## Ga2AlNAs2 (space group Imm2, no. 44), substitutional Te impurity at the As site (Te_As) (next to 4 Ga), 1 in 10
LDA results
calculated electronic gap between occupied and empty levels: 0.000 eV